Calculated properties

Q: What does mBEEF give for Ti3MoSi2 (Cmmm)?
A: The density of states within about 0.2 eV of the Fermi energy is 0.807 states/eV per atom.

Task: estimate the GGA-PBEsol result for AgTlSnCl$_3$F$_3$ (P1).
Answer: one-third of the trace of the high-frequency dielectric tensor 3.072 and directionally averaged long-wavelength refractive index 1.753

Q: What does r²SCAN give for Mg2TiGeO6 (R3)?
A: The bulk modulus B$_0$ is 185 GPa.

Q: What does HSE give for CoNi$_2$Pd (R-3m) (remark: doubtful: the cells may be in different spin or electronic states, so their differences needn't come from the stated change)?
A: The formation energy per atom is -0.09 eV per atom.

Q: What does HSE give for MgHgZn$_3$S$_3$Te$_2$ (Cm)?
A: The average nearest-neighbor distance at the 4-coordinate Mg site is 2.617 Å.

Q: What does GGA-PBEsol give for PdNiAuSn (I-4m2)?
A: The C13 is 166.6 GPa, the C33 is 175.2 GPa, the C44 is 55.08 GPa, the direction-averaged Drude plasma frequency is 6.532 eV, the basal-plane Drude plasma energy ħω_p is 6.133 eV and the c-axis Drude plasma frequency is 7.263 eV.

Q: What does MACE-MPA-0 (machine-learned potential) give for BeCd$_4$Se$_3$Te$_2$ (Imm2) (remark: without LO-TO splitting)?
A: The highest phonon wavenumber at q = 0 (without LO–TO splitting) is 441 cm^-1.

Task: estimate the MS-B86bl result for WRuAl$_2$ (P4/mmm).
Answer: density of states within about 0.2 eV of the Fermi energy 0.706 states/eV per atom and ⟨v$_F$⟩ 4.676 10⁵ m/s

Q: What does LDA give for quaternary Heusler MnCoNiSn (ε$_{biax}$ = -0.5% in the (001) plane)?
A: The density of states within about 0.2 eV of the Fermi energy is 0.934 states/eV per atom, the ⟨v$_F$⟩ is 3.076 10⁵ m/s, the spin polarisation of the electronic states near the Fermi level is -42.79 % and the highest spin moment of any atom is 3.287 μB.

Task: estimate the LDA result for SrBaBr$_2$ (R-3m) (fixed SrCaBr$_2$ cell).
Answer: lowest zone-center optical phonon frequency (negative if imaginary) -38.33 cm^-1

Task: estimate the EAM (force field) result for hcp Ru (P63/mmc) (+1.5% uniaxial strain along [0001]) (remark: without LO-TO splitting).
Answer: highest phonon wavenumber at q = 0 (without LO–TO splitting) 342 cm^-1

Task: estimate the r²SCAN result for Co$_2$HfSi$_2$ (I4/mmm) (ε$_{biax}$ = -3% in the (100) plane).
Answer: calculated E$_g$ 0.00 eV

Task: estimate the rVV10 result for SnS2 (R-3m) (+3% uniaxial strain along [1-100]).
Answer: average volume per atom 23.9 Å³/atom

Task: estimate the GGA-PBEsol result for NbPt$_2$ (Cmcm).
Answer: polycrystalline Poisson's ratio ν (Hill average) 0.316, polycrystalline longitudinal elastic wave velocity v$_l$ 4.846 km s⁻¹, transverse acoustic velocity v$_T$ in polycrystalline form 2.512 km s⁻¹ and θ$_D$^el 334.4 K

Q: What does HSE give for BaSr2Tl3S3Cl3 (Cm) (+1% biaxial strain in the (001) plane)?
A: The calculated minimum direct band gap is 3.375 eV.

Q: What does r²SCAN give for Y2Au3Zn (R-3m)?
A: The density of states within about 0.2 eV of the Fermi energy is 0.605 states/eV per atom, the direction-averaged Drude plasma frequency is 4.989 eV, the basal-plane Drude plasma energy ħω_p is 4.823 eV, the c-axis Drude plasma frequency is 5.304 eV, the product of resistivity and electron mean free path, averaged over directions is 11.57 10⁻¹⁶ Ω m² and the ρλ figure of merit for basal-plane transport is 11.97 10⁻¹⁶ Ω m².

Q: What does HSE12 give for NaZn$_2$GaO$_4$ (I-42m) (ε$_{biax}$ = -1% in the (110) plane)?
A: The calculated minimum direct band gap is 3.866 eV.

Q: What does r²SCAN-L give for K$_2$Na$_2$SnO$_4$ (C2/m)?
A: The average volume per atom is 15.9 Å³/atom.

Task: estimate the optB88-vdW result for HfZrSnTe6 (P3m1) (remark: without LO-TO splitting).
Answer: highest phonon wavenumber at q = 0 (without LO–TO splitting) 203 cm^-1

Q: What does r²SCAN give for ZnIn$_2$SnN$_4$ (I-4) ([100], [001] shear strain component = +2.25%)?
A: The mean distance to the closest neighbouring atom is 2.083 Å, the min. Zn–1NN distance is 2.050 Å and the longest Zn bond length in the first coordination shell is 2.066 Å.

Task: estimate the SCAN0 result for Hg$_2$SnGeP$_4$ (I-4).
Answer: calculated minimum direct band gap 1.426 eV

Task: estimate the MACE-MPA-0 (machine-learned potential) result for CoRh$_2$Ni$_3$Zn$_6$ (Immm).
Answer: formation energy per atom -0.26 eV per atom

Task: estimate the GGA-PBEsol result for TiNbCN (I-4m2).
Answer: formation energy per atom -1.21 eV per atom

Q: What does GGA-PBEsol give for LaGaAl (C2/m)?
A: The resistivity ρ at 300 K is 65.5 μΩ·cm.

Q: What does AM05 give for LaAuGa2 (R-3m) (+3% biaxial strain in the (0001) plane)?
A: The average volume per atom is 21.9 Å³/atom.

Q: What does r²SCAN give for AgAs$_3$ (R-3m)?
A: The formation energy per atom is 0.20 eV per atom.

Q: What does GGA-PBEsol give for AgLiIn2Se4 (I-4)?
A: The lowest zone-center optical phonon frequency (negative if imaginary) is 38.45 cm^-1.

Task: estimate the HSE result for Bi$_2$TiO$_5$ (Cmc2$_1$).
Answer: average volume per atom 16.0 Å³/atom

Task: estimate the r²SCAN+rVV10 result for GeSe (R-3m).
Answer: unit cell dimension a 3.757 Å, cell length c 23.29 Å, density ρ 5.305 g/cc and mean distance to the closest neighbouring atom 2.547 Å
In experiments on GeSe (orthorhombic, Pnma), the density is 5.52 g/cm³.

Task: estimate the evGW0@PBEsol result for Ga$_4$Al$_2$As$_5$P (Cm).
Answer: calculated E$_g$ 1.83 eV

Q: What does GGA-PBEsol give for Na$_4$Au$_2$PBi (Amm2)?
A: The lowest zone-center optical phonon frequency (negative if imaginary) is 40.14 cm^-1.

Q: What does SevenNet-0 (machine-learned potential) give for ScNbO$_4$ (C2/c)?
A: The formation energy per atom is -3.01 eV per atom.